{"formula": "ScHfRuCo", "sg": "F-43m", "case": "point defect Ir_Co, 1 in 8", "xc": "r2SCAN+rVV10", "remark": "doubtful: the cells may be in different spin or electronic states, so their differences needn't come from the stated change", "substitutional energy [eV]": -2.52}